1. L12 Pt₃Zn, (111) surface, 4.5 Å film: r²SCAN+rVV10 electron work function 5.4 eV
2. rhombohedral Sb [R-3m], (10-11) surface, 10.8 Å film: PBE electron work function 4.5 eV [experiment: Sb (R-3m): work function 4.7 eV]